First-principles data

1. AgCl, (001)-cut slab, ≈11-Å-thick layer: DFT (PBEsol) electron affinity 4.52 eV
2. In2Sc3N5(010) (space group Immm), 4.5 Å thick film: rev-vdW-DF2 electron affinity 2.80 eV
3. low cristobalite (SiO2), (001) surface, 8.8 Å thick film: DFT (r2SCAN) electron affinity 4.30 eV; vs experiment: SiO2 (phase not stated): electron affinity = 0.9 eV
4. tetragonal LaOCl (space group P4/nmm), (100) surface, 4.1 Å film: DFT (r2SCAN) electron affinity 2.04 eV
5. N-melilite (Y2Si3N4O3), (100) surface, 11.5 Å thick film: DFT (PBE) electron affinity 2.91 eV
6. GaAlIn3As5(010) (space group Cm), 8.4 Å thick film: DFT (PBE) electron affinity 3.94 eV
7. MoSeTe (space group R3m), nanosheet, thickness of 3 layers: rSCAN (remark: doubtful) electron affinity 5.36 eV
8. Ga2InSb3(100) (space group I-4m2), 8.8 Å thick film: DFT (r2SCAN) electron affinity 3.98 eV